compound & space group & case & functional & remark & surface energy per unit area [J/m²] \\
\hline
Ti4CoBi2 & I4/mcm & (101) surface, 4.4 Å film & LDA & doubtful: it includes the strain energy of another functional's geometry & 1.7 \\
Mn5ZnGa4 & P4/mmm & (101) surface, 7.9 Å film & HSE06 & doubtful: it includes the strain energy of another functional's geometry & 1.0 \\
MgScPt (001) & Pnma & 12.4 Å slab & LDA & doubtful: it includes the strain energy of another functional's geometry & 1.4 \\
Sc$_{2}$InN (001) & Cmcm & 9.0 Å slab & PET-OMAD-S (machine-learned potential) & - & 1.1 \\
Ti$_{2}$VC (11-20) & P6$_{3}$/mmc & 5.9 Å slab & HSE06 & doubtful: it includes the strain energy of another functional's geometry & 2.2 \\
BeHg$_{3}$S$_{4}$ (100) & I-42m & 14.0 Å slab & HSE06 & - & 0.5 \\
MgNi2H3 & Cmce & (110) surface, 4.0 Å film & HSE06 & doubtful: it includes the strain energy of another functional's geometry & 0.9 \\
Ta$_{2}$WGe$_{3}$Si$_{3}$ (001) & C2 & 6.6 Å slab & PBEsol & - & 2.2 \\
NaAsS$_{2}$ (100) & C2/c & 13.2 Å slab & r2SCAN & - & 0.3 \\
SrTeO$_{4}$ (strontium tellurate) & P2/c & (010) surface plane, 12.1 Å slab & PET-OMat-S+D3(BJ) (machine-learned potential) & - & 0.6 \\
Tl$_{2}$SeCl$_{2}$Br$_{4}$ (101) & I4/m & 17.4 Å slab & LDA & doubtful: it includes the strain energy of another functional's geometry & 0.1 \\
Li$_{2}$TiN$_{2}$ (11-20) & P-3m1 & 6.1 Å slab & GAM & - & 0.9 \\
Co$_{2}$AlSi$_{2}$ (10-10) & P-3m1 & 6.7 Å slab & SevenNet-l3i5 (machine-learned potential) & - & 2.0 \\
Ag$_{2}$CdGeSe$_{3}$Te (010) & Cm & 12.6 Å slab & HISS & doubtful: it includes the strain energy of another functional's geometry & 0.3 \\
U$_{3}$Si (triuranium silicide) & I4/mcm & (101) surface plane, 7.3 Å slab & HSE06 & doubtful: it includes the strain energy of another functional's geometry & 1.9 \\
IrSiTe (100) & P2$_{1}$/c & 5.8 Å slab & r2SCAN & - & 0.8 \\
Cd2HgO3 & Imm2 & (010) surface, 10.8 Å film & LDA & doubtful: it includes the strain energy of another functional's geometry & 0.9 \\
TaGa2Al & I4/mmm & (100) surface, 3.8 Å film & PET-OMAD-S (machine-learned potential) & - & 1.7 \\
Ir$_{8}$Al (001) & I4/mmm & 3.8 Å slab & PBEsol & - & 3.1 \\
CuSbS (010) & Pnma & 5.9 Å slab & r2SCAN & - & 0.4 \\
TiAl$_{8}$ (001) & I4/mmm & 7.8 Å slab & PBEsol & - & 1.3 \\
AuBa2N2(010) & C2/c, No. 15 & thickness t = 6.4 Å & PET-OMat-S (machine-learned potential) & - & 0.4 \\
Ta$_{3}$Mo$_{2}$Fe (110) & P4/mmm & 8.9 Å slab & EAM (force field) & - & 2.2 \\
TiRh$_{8}$ (110) & I4/mmm & 5.7 Å slab & r2SCAN+SOC & doubtful: it includes the strain energy of another functional's geometry & 2.4 \\